Simulation summary

Nb₂Ni₃Si(10-10) surface [P6₃/mmc], film 8.3 angstroms in thickness
functional: LDA
workfunction: 4.42 eV

CaNi₂P₄(010) surface [Fddd], film 6.9 angstroms in thickness
functional: PBEsol
workfunction: 3.98 eV

Sc₂CuGa₂(100) surface [P4/mbm], film 6.4 angstroms in thickness
functional: LDA
workfunction: 3.25 eV

CaMg₃(0001) surface [P6₃/mmc], film 10.6 angstroms in thickness
functional: PBEsol
workfunction: 3.57 eV